Computed values

Mg solute at a symmetric Σ11 (332)/[1-10] tilt boundary in BCC Mo (solute coverage 1.07 atoms/nm²) was studied in RPBE (remark: the same calculation in r2SCAN missed its lab check), where its segregation energy from its most stable site in bulk Mo (negative if bound) (most stable site) equals -0.28 eV.